With r²SCAN-D4//ωB97X-D3(BJ), we obtain for dissociative electron capture by gaseous SiH3(NCO) to form the SiH3⁻ anion and neutral NCO (remark: not checked against measurements) a 0 K thermochemical threshold energy of 3.47 eV.